Computed values

Cs2InBiI6 (space group #146), +2.25% shear strain between [1-100] and [0001]
functional: r2SCAN
remark: doubtful: the cells may differ in a second way, such as a distortion that only some of them made, so their differences needn't come from the stated change
effective mass of electrons: 0.11 mₑ

C6H11AuCl2S3 (space group #19), -1% uniaxial strain along [001]
functional: r²SCAN+D3(BJ)
effective mass of electrons: 2.16 mₑ

C52H46S4 (space group #2)
functional: TM
remark: doubtful
effective mass of electrons: 2.59 mₑ

BiInS3 (space group #160), on the lattice of BiInSe3
functional: r²SCAN+D4
effective mass of electrons: 0.29 mₑ

Ca2SeF2 (space group #164)
functional: PBEsol
effective mass of electrons: 0.55 mₑ

C8H5ClN4 (space group #2)
functional: r²SCAN+D3(BJ)-ATM
effective mass of electrons: 2.30 mₑ

Pb3Zn3S2Se4 (space group Cm)
functional: PBEsol
effective mass of electrons: 0.43 mₑ

Pb2STe (space group #160), -1% biaxial strain in the (0001) plane
functional: PBEsol
remark: doubtful: the gap is so narrow that the bands may be inverted
effective mass of electrons: 0.12 mₑ

CsZnP (space group #187), -0.8% uniaxial strain along [1-100]
functional: PBEsol+D3(BJ)
effective mass of electrons: 0.34 mₑ

Cd2TaN3 (space group C2/m), +2.4% uniaxial strain along [100]
functional: HSE06
remark: doubtful
effective mass of electrons: 0.33 mₑ

C16H10ZnN4O2 (space group #2)
functional: r²SCAN+D3(BJ)
remark: doubtful
effective mass of electrons: 6.26 mₑ

C16H6F4N2O2 (space group P21/c), at 4 GPa
functional: r²SCAN+D3(BJ)
remark: doubtful: two programs disagree under rVV10
effective mass of electrons: 3.96 mₑ

RbIn3I4 (space group #65)
functional: r2SCAN
remark: doubtful
effective mass of electrons: 0.32 mₑ

Sb2S2Se (space group R-3m)
functional: HSE06+D3(BJ)
effective mass of electrons: 0.19 mₑ

CsNaBr2 (space group #129), +1.5% biaxial strain in the (001) plane, other dimensions held
functional: HSE06
effective mass of electrons: 0.38 mₑ

wurtzite magnesium selenide (space group #186), -0.75% uniaxial strain along [11-20]
functional: r2SCAN
effective mass of electrons: 0.22 mₑ

tungsten thiotetrabromide (space group #2), on the lattice of WSCl4
functional: HSE06+D3(BJ)
remark: doubtful
effective mass of electrons: 2.01 mₑ

SrHOI (space group #186)
functional: PBEsol+D3
effective mass of electrons: 0.33 mₑ

BaYSe2F (space group P4/mmm)
functional: LDA
effective mass of electrons: 0.29 mₑ

C8H22N2O20 (space group #2), at 4.5 GPa
functional: rev-vdW-DF2
remark: doubtful
effective mass of electrons: 6.66 mₑ

cesium calcium iodide (space group #63)
functional: PBEsol
effective mass of electrons: 0.63 mₑ

Ca3HfTiO7 (space group #107)
functional: LAK
effective mass of electrons: 0.75 mₑ

Mg4ZnSSe4 (space group #1), -3% uniaxial strain along [001], other dimensions held
functional: BLYP
effective mass of electrons: 0.20 mₑ

In2O3 (space group Cmcm)
functional: r2SCAN
effective mass of electrons: 0.15 mₑ
measured: In2O3 (cubic, Ia-3): electron mass 0.3 m_e

anticotunnite lithia, -1.5% uniaxial strain along [001]
functional: mBJ
remark: doubtful: the differences between the cells may be largely numerical noise or rounding
effective mass of electrons: 0.85 mₑ

C12H12S4 (space group #14), at 3 GPa
functional: optB88-vdW
effective mass of electrons: 6.65 mₑ

Sc2H2ClBr3 (space group #156)
functional: r²SCAN+D3(BJ)
remark: doubtful
effective mass of electrons: 2.01 mₑ

C2H6N10O2 (space group P-1), +2% biaxial strain in the (001) plane, other dimensions held
functional: r²SCAN+D4
remark: doubtful
effective mass of electrons: 4.36 mₑ

Lu8O8H7F (space group #160), at 5 GPa
functional: r²SCAN+SOC
effective mass of electrons: 0.86 mₑ

C14H4Se12 (space group P-1), on the lattice of C14H4S12
functional: r²SCAN+D3(BJ)
effective mass of electrons: 1.74 mₑ

C12H8AuN5O3 (space group #5), -1.5% biaxial strain in the (001) plane
functional: r²SCAN+D4+SOC
effective mass of electrons: 2.29 mₑ

C6HF5O (space group Cc)
functional: LDA
effective mass of electrons: 0.99 mₑ